Simulation summary

Calculations on rhombohedral LiWSbO₆ (space group R3) with DFT-r2SCAN yield an E_f of -2.01 eV per atom.